First-principles data

1. intermetallic HfTi₃ in P6₃/mmc, hexagonal, double counting: fixed, bands: r2scan, kelvin: 600: r2SCAN+DMFT at 600 K with a fixed double counting, paramagnetic charge gap of the paramagnetic DMFT solution 0.0 eV, mass enhancement m*/m from DFT+DMFT 1.15, Sommerfeld constant per formula unit calculated within DMFT 9.0 mJ/(mol K²), DMFT long-time local moment along one axis in the paramagnetic state, maximum over sites 0.11 μB, largest unscreened (instantaneous) local moment along one axis within DMFT 1.62 μB